| Compound | Space group | Method | Result |
|---|---|---|---|
| Ag₂P₃ | C2/m, monoclinic | HSE06 hybrid DFT | calculated min. direct gap 1.56 eV |
| BaTeS | Cmcm, orthorhombic | DFT (PBE) | calculated min. direct gap 1.59 eV |
| LiNi₃Ti₂O₉ | P1, triclinic | r2SCAN+U | calculated min. direct gap 0.76 eV |
| PtSnS | P2₁3, cubic | DFT (PBE) | calculated min. direct gap 0.95 eV |
| Cs₂PdICl₅ | I4mm, tetragonal | HSE06 hybrid DFT | calculated min. direct gap 2.09 eV |
| dicalcium aluminate | Pbam, orthorhombic | HSE06 hybrid DFT | calculated min. direct gap 5.33 eV |
| Cd₂Si₂SbAs₃ | C2, monoclinic | HSE06 hybrid DFT | calculated min. direct gap 1.12 eV |
| chiolite Na₅Al₃F₁₄ | - | r2SCAN+rVV10 | calculated min. direct gap 7.85 eV |
| Na₄FeOF₄ | I4/mmm, tetragonal | HSE06 hybrid DFT | calculated min. direct gap 3.08 eV |
| bismuth orthoborate | R3m, rhombohedral | HSE06 hybrid DFT | calculated min. direct gap 4.86 eV |
| HfGeBr₆ | P312, trigonal | HSE06+D3 | calculated min. direct gap 3.60 eV; crystal density 5.00 g/cc; energy relative to competing phases -26 meV/atom |
| NaCaLuF6 | P3 | PBE0 | calculated min. direct gap 10.45 eV; crystal density 5.39 g/cc; energy relative to competing phases 0 meV/atom |
| potassium hexafluorobismuthate | R3̄, rhombohedral | PBE0 | calculated min. direct gap 6.65 eV; crystal density 3.00 g/cc; energy relative to competing phases -79 meV/atom |
| BaSrSi₂O₆ | P2₁, monoclinic | HSE06 hybrid DFT | calculated min. direct gap 6.35 eV |
| NiSeS | Pc, monoclinic | HSE06 hybrid DFT | calculated min. direct gap 1.37 eV |
| NaIn₃S₄ | I422, tetragonal | HSE06 hybrid DFT | calculated min. direct gap 2.42 eV |